Calculated properties

With rev-vdW-DF2, we obtain for Hf(HBr)NBr2 on Hf/N-terminated HfN(100) a shortest bond from adsorbate Hf to surface N of 2.13 Å, a shortest bond from adsorbate Hf to surface Hf of 2.98 Å, a shortest bond from adsorbate Br to surface Hf of 2.83 Å, a shortest bond from adsorbate N to surface Hf of 2.01 Å, a longest Hf-Br bond length within the adsorbate of 3.26 Å and a Br-H bond length within the adsorbate of 1.53 Å.